Simulation summary

Q: What does LAK on r2SCAN geometries give for an O atom (bonded to 1 In, 1 Ga and 1 Zn at 1.89 to 2.12 Å) in InGaZnO4 in the amorphous state (non-defective cell, melt-quench realization 1) (remark: such values missed their lab check; a learned potential made the glass)?
A: The quadrupole coupling C_Q of ¹⁷O is -2.99 MHz.